crystal, case, functional, computed VBM–CBM gap [eV]
LuCd, "(110) film, about 13 Å thick, with Pd for the outermost Cd", DFT-HSE06, 0.0